SevenNet-0 (machine-learned potential) gives substitutional La on the Sc site in rhombohedral Sc2IrNi3 (space group R-3m) (1 in 8) a ΔE_sub of 0.81 eV.
HSEsol gives tetragonal PtAu4Ag4 (space group I4/mmm) a density of states N(E) averaged over approximately E_F ± 0.2 eV of 0.223 states/eV per atom.